crystal  space group  system  method  remark  result
amorphous gallium-zinc oxide (2:1 Ga:Zn)  -  Ga atom (bonded to 5 O; to 4 O without the defect; 2.67 Å from the defect) at interstitial H (charge +1; as a hydroxyl; nearest metals Zn at 2.2 Å, Zn at 2.4 Å, Zn at 2.5 Å, Ga at 2.7 Å and Zn at 2.9 Å)  DFT (r2SCAN)  not checked against measurements; a learned potential made the glass; without the cell's charged background, about 0.2 eV higher per unit of positive charge; with the core hole its sign may differ  initial-state ΔBE(Ga 1s) vs. the Ga mean in the defect-free film -0.06 eV; change in the atom's initial-state Ga 1s binding energy on introducing the defect 0.12 eV
OH-terminated amorphous SiO2 (4.1 OH nm⁻²)  -  reaction O-H* + Zr(NMe2)4 → O-Zr(NMe2)3* + HNMe2 (Zr(NMe2)4 = tetrakis(dimethylamido)zirconium) at a full inhibitor layer of bis(dimethylamino)dimethylsilane (bound by SiMe2(NMe2)2 + H* → SiC4H12N* + C2H7N; 2.1 per nm²), less one molecule per cell,, at a gas pressure of 10 Pa, in a 1.45 nm² simulation cell  transition-state theory on rev-vdW-DF2//r2SCAN+rVV10  not checked against measurements; an upper limit; one patch of a glass that a learned potential made; the reference layer relaxed to a lower form; the slab has a lower form; with estimated vibrations  log10(net TOF / s⁻¹) at 150 °C, without competing reactions 4.2; log10(net TOF / s⁻¹) at 250 °C, without competing reactions 4.1; log10(net TOF / s⁻¹) at 350 °C, without competing reactions 4.1
amorphous Si3N4 with 4.3 NH2 and 4.3 NH per nm²  -  reaction N-H* + MoOF4 → N-MoOF3* + HF at a full inhibitor layer of acetic acid (bound by AcOH + NH2* → C2H3O2* + NH3; 4.3 per nm²), 1.16 nm² cell, gas at 10 Pa  transition-state theory on HSE06-D3(BJ)//r2SCAN+rVV10  not checked against measurements; a structure isn't fully relaxed; from a constrained structure, not a true saddle; its edge-sharing tetrahedra may be unusually reactive; one patch of a glass that a learned potential made; the slab has a lower form; with estimated vibrations  Arrhenius activation energy for reaction from the adsorbed state (400 °C) 1.39 eV; log10 k_fwd (k_fwd in s⁻¹, adsorbed reactant) at 400 °C 2.9; lg(k_rev/s⁻¹), T = 400 °C 6.2; log10 of the reactive sticking coefficient at 400 °C -4.7
bare Ir(111)  -  Cl atom (in Cl2In; bonded to In) of reacted InCl3 (split into Cl2In (on Ir) and Cl (on Ir)), coverage 0.98 per nm²  r2SCAN on r2SCAN+rVV10 geometries  other products may be lower  Bader charge on Cl in the ground state -0.54 e
monoanion [Pb(C6H5O7)(H2O)2]⁻ in water solution  -  roughly square pyramidal, singlet, ligand bound by 1 alcohol OH and 2 carboxyl O, protonated at coordinated alcohol O; ligand, in any protonation state: citrate  ωB97M-V/SMD//B3LYP-D4 with 12 explicit outer waters  -  intrinsic atomic orbital charge summed over the explicit outer waters -0.32 e
Ru(0001) (clean surface)  -  tetrakis(dimethylamido)hafnium adsorbed on a full inhibitor layer of aniline (bound by aniline → C6H6N* + ½ H2; 1.9 per nm²), 1.57 nm² surface unit cell  r2SCAN+rVV10  -  minimum interatomic distance between N of the adsorbed molecule and H of the inhibitor layer 2.24 Å; minimum interatomic distance between Hf of the adsorbed molecule and N of the inhibitor layer 2.61 Å; vertical position of the precursor's Hf atom relative to the topmost non-hydrogen atom of the unperturbed layer, positive above 2.5 Å; sum of the Bader net atomic charges over the adsorbed molecule 0.03 e
wurtzite AlN  P6_3mc, #186  interstitial boron atom (B_i), charge state +1, free-carrier scattering neglected, defect concentration 1 × 10²⁰ cm⁻³, T = 300 K, RTA  r2SCAN + T-matrix and Boltzmann transport  this method missed its lab check on dopants that give free carriers; the defect's scattering is probably a little low  frequency at which the cumulative κ_L reaches 50% of its total 3.1 THz; phonon mean free path at 50% cumulative thermal conductivity 650 nm
regular Si-Si bond with added H and Cl near the interface of SiO2 on Si(001) (model 2)  -  1.9 Å from interface 1 on the Si side  hybrid DFT (HSE06)  one site in one model; this method missed its lab check  isotropic 29Si hyperfine splitting constant of the atom bearing the most spin density, in the +1 charge state -151.9 MHz
WHCl5* + H* → WCl5* + H2* step on the (110) surface of W  -  -  harmonic transition-state theory on rev-vdW-DF2  this method missed its lab check on barriers; only an estimate, as no saddle converged  log10(k_rev/s⁻¹) at 300 °C, per site at unit coverages -5.3
As substituting for Si at the (114)[1-10] symmetric tilt grain boundary in C11b WSi2  -  one solute atom per 0.82 nm²  RPBE  not checked against measurements  solute segregation energy to the energetically preferred site from a substitutional site in bulk WSi2 (negative if bound) -0.61 eV
tetragonal Hf2Pd  I4/mmm, #139  -  RPBE + Boltzmann transport with electron-phonon scattering  the same calculation in r2SCAN missed its lab check on Hall coefficients for a constant mean free path  normal Hall coefficient at 295 K (low field along a, negative for n-type conduction) 3.04 ×10⁻¹⁰ m³/C; R_H (ordinary, B → 0, B ∥ c, T = 295 K, negative if electron-like) -3.42 ×10⁻¹⁰ m³/C; direction-averaged ordinary low-field Hall coefficient R_H at 295 K (negative for electrons) 0.885 ×10⁻¹⁰ m³/C; Hall mobility μ_H limited by electron-phonon scattering (T = 295 K, from orientationally averaged quantities) 4.7 cm2/V·s
clean TiN(100) surface  -  bis(cyclopentadienyl)ruthenium adsorbed on a full inhibitor layer of trimethoxy(propyl)silane (bound by Si(nPr)(OMe)3 → SiC5H13O2* + CH3O*; 1.7 per nm²), at a gas pressure of 10 Pa, in a 1.78 nm² simulation cell  transition-state theory on optB88-vdW//r2SCAN+rVV10  not checked against measurements; with estimated vibrations  log10(equilibrium coverage) of the molecularly adsorbed species at 250 °C, as a fraction of sites and with reactions neglected -7.4
hydrolytic Ge–Si cleavage facilitated by aqueous ethylenediamine in a Ge(SiH3)(OH)2-SiH3 cluster representing SiGe  -  3 extra explicit H2O, [etchant] = 1 M, associative pathway  ωB97M-V/C-PCM//B3LYP-D4  this method missed its lab check; ωB97M-V's barriers for Ge and SiGe are far above those from measured etch rates  free energy of activation ΔG_act (25 °C, max. rise from reactants or any prior minimum) 90.9 kJ/mol; log10 of the per-bond transition state theory rate in s⁻¹ at 25 °C in 1 M etchant -3.1
Ce replacing Al at the 180° (11-20) DW in wurtzite-phase AlN  -  a-plane (armchair) inversion domain boundary, q = +1, one defect in every 107 Å² of boundary, no bowing during motion  PBEsol on r2SCAN+rVV10 geometries  not checked against measurements; uncorrected for its images' field, which can attract the wall  E_a for the wall step through the defect, easier direction 1.456 eV; energy barrier for the domain wall to step through the defect in the harder direction 1.457 eV; overall activation energy for the domain wall to cross the defect, easier direction 1.991 eV; overall DW propagation barrier across the defect site (harder direction) 2.039 eV
dissociative electron attachment to gas-phase SiF(SH) forming SH⁻ and SiF  -  -  r2SCAN-D4//ωB97X-D3(BJ)  not checked against measurements  thermodynamic threshold energy at 0 K 1.52 eV
gas-phase reaction TiCl3(NEtMe) → TiHCl3 + MeN=CHMe  -  -  PBE0-D3(BJ)  -  transition-state imaginary wavenumber (magnitude) 302 1/cm; interatomic distance between carbon and hydrogen in the transition state, for the bond that breaks 2.007 Å; interatomic distance between titanium and nitrogen in the transition state, for the bond that breaks 2.201 Å; d(Ti-H) of the forming bond in the transition state 1.699 Å